DFT results

Calculations on half-Heusler NiTiGe [F-43m, #216] with MACE-MPA-0+D3(BJ) (machine-learned potential) yield a compression modulus of 149 GPa.